DFT results

formula, space group, case, method, theoretical Eg [eV]
intermetallic MgLaZnIn (110), "F4̄3m, #216", 12.8 Å thick layer, HSEsol, 0.0